{"formula": "hexagonal Al3RuSc2", "sg": "No. 194", "xc": "DFT-PBEsol", "density of states within about 0.4 eV of the Fermi energy [states/eV per atom]": 0.640}
{"formula": "β-ditantalum nitride", "case": "O_N (site 2 of 2), 16.7% O doping", "xc": "DFT (r2SCAN)", "density of states within about 0.4 eV of the Fermi energy [states/eV per atom]": 0.407}
{"formula": "orthorhombic Ag2Pd5Nb", "sg": "No. 69", "xc": "MGGAC", "density of states within about 0.4 eV of the Fermi energy [states/eV per atom]": 0.461}
{"formula": "trigonal Pt8LaCa3", "sg": "No. 156", "case": "neutral V_Pt (site 1 of 4), supercell size: 36 atoms", "xc": "DFT-PBEsol", "density of states within about 0.4 eV of the Fermi energy [states/eV per atom]": 0.568}
{"formula": "tetragonal PtZnCaGe2", "sg": "No. 119", "case": "Ti_Ca, sublattice concentration 1/5", "xc": "DFT-PBEsol", "density of states within about 0.4 eV of the Fermi energy [states/eV per atom]": 0.308}
{"formula": "orthorhombic Ga8RhSc2", "sg": "No. 65", "xc": "DFT (LDA)", "density of states within about 0.4 eV of the Fermi energy [states/eV per atom]": 0.333}
{"formula": "Ti5Nb5Si6", "sg": "Cm", "case": "neutral Nb vacancy (next to 6 Nb, 5 Si and 4 Ti), 48-atom cell", "xc": "hybrid DFT (HSE06)", "density of states within about 0.4 eV of the Fermi energy [states/eV per atom]": 0.522}
{"formula": "tetragonal ZrHfCN", "sg": "No. 99", "case": "neutral V_N (next to 2 Hf and 4 Zr), supercell size: 48 atoms", "xc": "DFT-PBEsol", "density of states within about 0.4 eV of the Fermi energy [states/eV per atom]": 0.229}
{"formula": "tetragonal Ga2ZnCu9", "sg": "No. 123", "case": "neutral V_Cu (site 4 of 4), supercell size: 48 atoms", "xc": "DFT-PBEsol", "density of states within about 0.4 eV of the Fermi energy [states/eV per atom]": 0.294}
{"formula": "hexagonal titanium aluminum carbide 312", "sg": "No. 194", "case": "Sb_Al, sublattice concentration 1/8", "xc": "DFT-PBEsol", "density of states within about 0.4 eV of the Fermi energy [states/eV per atom]": 0.308}
{"formula": "orthorhombic Zn4YCa", "sg": "No. 71", "case": "neutral V_Ca, supercell size: 24 atoms", "xc": "vdW-DF-cx", "density of states within about 0.4 eV of the Fermi energy [states/eV per atom]": 0.650}
{"formula": "Hf3Ge2", "sg": "P4/mbm", "case": "W substituting for Hf (6-fold site), 1 in 18", "xc": "hybrid DFT (HSE06)", "density of states within about 0.4 eV of the Fermi energy [states/eV per atom]": 0.450}